Simulation summary

DFT (PBEsol) gives WTaCN (space group P-6m2) a lowest zone-center optical phonon frequency (negative if imaginary) of 105.9 cm-1, a phonon-limited basal-plane resistivity at 300 K of 18.00 μΩ-cm, a phonon-limited resistivity along the c axis at 300 K of 108.3 μΩ-cm, an electron-phonon coupling constant λ of 0.173 and an average distance an electron travels between collisions at 300 K of 14.71 nm.
PET-OMAD-S (machine-learned potential) predicts that Ga3InP2As2 (space group P3m1) (at 2 GPa) has a lowest zone-center optical phonon frequency (negative if imaginary) of 41.82 cm-1.
HSE06 hybrid DFT predicts that dibarium germanate (space group I4/mmm) has a lowest zone-center optical phonon frequency (negative if imaginary) of 102.4 cm-1.
SevenNet-0 (machine-learned potential) gives Ru2NiAl3 (space group P-3m1) a lowest zone-center optical phonon frequency (negative if imaginary) of 84.43 cm-1.
r2SCAN meta-GGA predicts that Cu2CaSiS4 (space group I-42m) (uniaxially strained by +1.6% along [100]) has a lowest zone-center optical phonon frequency (negative if imaginary) of 68.38 cm-1, an average electronic part of the relative permittivity of 6.173 and a polarization-averaged long-wavelength refractive index of 2.485.
r2SCAN meta-GGA predicts that Pt5W (space group P-62m) (at 1.5 GPa) has a lowest zone-center optical phonon frequency (negative if imaginary) of 74.82 cm-1.
DFT (PBEsol) predicts that NbCrN (space group P4/nmm) (+1.5% shear strain between [100] and [001]) has a lowest zone-center optical phonon frequency (negative if imaginary) of 138.7 cm-1.
PET-OMat-S (machine-learned potential) predicts that InAuMg4 (space group I422) has a lowest zone-center optical phonon frequency (negative if imaginary) of 65.26 cm-1.
HSE06 hybrid DFT predicts that WNiF6 (space group R-3) has a lowest zone-center optical phonon frequency (negative if imaginary) of 96.73 cm-1.
r2SCAN meta-GGA predicts that AlInPSb (space group R3m) (uniaxial ε_[1-100] = +2.4%, ε⊥ = 0) has a lowest zone-center optical phonon frequency (negative if imaginary) of 34.07 cm-1.
SOGGA11 predicts that tantalum monoarsenide (space group I41md) (uniaxial ε_[001] = +1.5%, ε⊥ = 0) has a lowest zone-center optical phonon frequency (negative if imaginary) of 113.2 cm-1.
r2SCAN meta-GGA predicts that ZrAg3LiSe4 (space group P-43m) has a lowest zone-center optical phonon frequency (negative if imaginary) of 32.77 cm-1, an average electronic part of the relative permittivity of 5.625, a polarization-averaged long-wavelength refractive index of 2.372 and a ne − no of 0.000.
rev-vdW-DF2 gives Co2CaGe2 (space group I4/mmm) a lowest zone-center optical phonon frequency (negative if imaginary) of 173.1 cm-1.
PET-OMat-S (machine-learned potential) gives Sn3AgBa (space group I4mm) (at the lattice parameters of BaCuSn3) a lowest zone-center optical phonon frequency (negative if imaginary) of 55.11 cm-1.
r2SCAN+rVV10 gives Cu2PbSrO2Se2 (space group P3m1) (at the lattice parameters of SrPbCu2O2S2) a lowest zone-center optical phonon frequency (negative if imaginary) of 39.71 cm-1.
DFT (PBEsol) predicts that GaV3O8 (space group Cm) (uniaxially strained by -2.4% along [010]) has a lowest zone-center optical phonon frequency (negative if imaginary) of 131.9 cm-1.
DFT (PBEsol) predicts that Zn2Sc2Ba (space group Cmmm) has a lowest zone-center optical phonon frequency (negative if imaginary) of -40.69 cm-1.
r2SCAN meta-GGA gives TlLiK2I4 (space group P2/m) a lowest zone-center optical phonon frequency (negative if imaginary) of -90.56 cm-1, an average electronic part of the relative permittivity of 3.444 and a polarization-averaged long-wavelength refractive index of 1.856.
DFT (PBEsol) gives SnTiS2Te2 (space group C2) a lowest zone-center optical phonon frequency (negative if imaginary) of 20.10 cm-1.
DFT (PBEsol) predicts that CsCl-type RhMn (under biaxial strain of +1.6% in the (110) plane) has a lowest zone-center optical phonon frequency (negative if imaginary) of 209.6 cm-1.
rVV10 predicts that ZrAg2Cl6 (space group R-3) has a lowest zone-center optical phonon frequency (negative if imaginary) of 27.03 cm-1.
MACE-MPA-0 (machine-learned potential) predicts that Li2InGaSe4 (space group I-4) (on the lattice of Li2InGaS4) has a lowest zone-center optical phonon frequency (negative if imaginary) of 54.82 cm-1.
vdW-DF2 predicts that AuNiMg2 (space group Fm-3m) has a lowest zone-center optical phonon frequency (negative if imaginary) of 93.29 cm-1.
MACE-MPA-0 (machine-learned potential) gives Cu2AgAsSe4 (space group Pmn21) a lowest zone-center optical phonon frequency (negative if imaginary) of 32.62 cm-1.
DFT (PBEsol) gives Al2NiRu2Ti (space group Cmmm) a lowest zone-center optical phonon frequency (negative if imaginary) of 159.4 cm-1.
PET-MAD-S 1.6 (machine-learned potential) predicts that GaBaSiF (space group P4/nmm) has a lowest zone-center optical phonon frequency (negative if imaginary) of 70.46 cm-1.
DFT (PBEsol) gives ordered RbCl0.25Br0.75 (space group Pm-3m) (uniaxially strained by -2.4% along [110]) a lowest zone-center optical phonon frequency (negative if imaginary) of 30.58 cm-1.
DFT (PBEsol) predicts that Mg4Na2Cs2SbAs3 (space group I4mm) (under biaxial strain of -3.6% in the (001) plane) has a lowest zone-center optical phonon frequency (negative if imaginary) of 54.85 cm-1.
DFT (PBEsol) predicts that zinc monoxide (space group P63mc) (under biaxial strain of -1% in the (11-20) plane) has a lowest zone-center optical phonon frequency (negative if imaginary) of 28.99 cm-1.
HSE03 predicts that GaCd2LiS4 (space group I-42m) (+3% equibiaxial strain in (001), other strain components zero) has a lowest zone-center optical phonon frequency (negative if imaginary) of 67.41 cm-1.
MEAM (force field) gives L10 PtCo (uniaxially strained by +2% along [001]) a lowest zone-center optical phonon frequency (negative if imaginary) of 170.7 cm-1.
PET-OMAD-S+D3(BJ) (machine-learned potential) predicts that GaCdAsS (space group R3m) has a lowest zone-center optical phonon frequency (negative if imaginary) of 44.17 cm-1.